Within HISS, a native nitrogen interstitial in β-Si₃N₄ [P6₃/m] (total spin moment of 0 μB in the -1 charge state and 1 μB in the -2 charge state, with a metastable structure in the -1 charge state) (remark: one charge is never the lowest (negative U)) is found to have a ΔQ in the one-dimensional configuration coordinate diagram (-1/-2) of 3.59 amu^½ Å and a maximum ionic displacement between the -1 and -2 charge states of 0.52 Å.
Within r2SCAN+rVV10, a single adatom of Cu on Ta(110) with one quarter of its top-layer sites taken by Zn (remark: this method missed its lab check on metal adatoms; the added element's arrangement is assumed) is found to have an E_ads (vs. isolated atom, negative = bound) of -3.914 eV.
Cobalt replacing aluminum in 2H-AlN (lowest-energy structure taken separately for each charge) was studied in r2SCAN (remark: not checked against measurements), where its lowest principal value of the force dipole tensor at defect charge q = 0 (positive when it dilates the crystal) equals 1.9 eV, its intermediate eigenvalue of the elastic dipole tensor in charge state 0 (positive for lattice expansion) equals 2.1 eV and its highest principal component of the elastic dipole tensor, P_max (charge state 0, positive for expansion of the host) equals 3.2 eV.
the surface reaction between MoO₂Cl₂* and BH₂* giving MoO₂Cl* and BH₂Cl* on molybdenum (321) was studied in rev-vdW-DF2 (remark: this method missed its lab check; only an estimate, as no saddle converged; further bonds break past the saddle), where its reaction barrier referenced to the separately adsorbed reactants equals 1.56 eV.